At the HSE06+D3 level, Ag3PS4 (I-42m) shows a net magnetization of 0.0 μ_B/atom. At the DFT-PBE level, SrNiSb (P-6m2) (compare: mixture) shows a DFT-PBE atomic volume of 25.73 Å3/atom and a formation energy ΔEf at the Perdew–Burke–Ernzerhof level of -0.643 eV/atom. According to DFT-PBEsol, intermetallic LiCa2Ag2 (Immm) has a computed bandgap energy of 0.0 eV. According to r2SCAN+rVV10, TlYP2Se6 (P21) has a crystallographic density Dx of 5.31 g/cm³, an energy above the lowest-energy combination of other phases of -41 meV per atom and a cohesive energy per atom of 3.76 eV/atom.